DFT results

According to r2SCAN, S2Se2TeZn5(100) (#44) (6.0 Å thick) has a surface energy of 0.45 J/m². At the PBEsol level, Ga2Zr3(100) (#127) (7.3 Å thick) shows a surface energy of 2.20 J/m². At the SevenNet-0 (machine-learned potential) level, the (110) surface of NiIr (P4/mmm) (11.3 Å film) shows a surface energy of 2.34 J/m². At the PET-OMat-S (machine-learned potential) level, the (010) surface of Hf2CN (C2/m) (4.9 Å film) shows a surface energy of 3.20 J/m². According to PBE, t-zirconia(100) (7.2 Å thick) has a surface energy of 0.87 J/m². Measurements on ZrO2 (tetragonal, P42/nmc) find a mean surface energy of 0.9 J/m² (nanostructure, surface enthalpy, nanocrystalline samples, area from XRD crystallite size, oxide melt solution calorimetry). At the MACE-MPA-0 (machine-learned potential) level, the (100) surface of YAl3N4 (C2/m) (14.8 Å film) shows a surface energy of 1.73 J/m². According to PET-OMat-S (machine-learned potential), Hg2Te3Zn(010) (#44) (6.9 Å thick) has a surface energy of 0.13 J/m². At the PBE level, CCsNS(100) (#62) (8.2 Å thick) shows a surface energy of 0.08 J/m². According to PBE, CoMoNiSi3(11-20) (#160) (5.7 Å thick) (remark: doubtful: it includes the strain energy of another functional's geometry) has a surface energy of 1.87 J/m². At the PBEsol level, Ni5Pd(100) (#12) (11.3 Å thick) shows a surface energy of 2.46 J/m². At the PET-MAD-S 1.6 (machine-learned potential) level, CN2NbTa2(010) (#38) (13.8 Å thick) shows a surface energy of 3.17 J/m². At the PBEsol level, the (10-10) surface of HfZr2CN2 (P-3m1) (5.6 Å film) shows a surface energy of 3.00 J/m². At the PET-OMat-S (machine-learned potential) level, Ca3SSe2(11-20) (#187) (4.1 Å thick) shows a surface energy of 0.54 J/m². At the PBE level, N2NbZr(11-20) (#187) (9.2 Å thick) shows a surface energy of 2.30 J/m². According to PBE, ordered InP0.6As0.4(100) (#44) (6.4 Å thick) has a surface energy of 0.57 J/m². According to PBEsol, GeSeSnTe(010) (#8) (8.4 Å thick) has a surface energy of 0.28 J/m².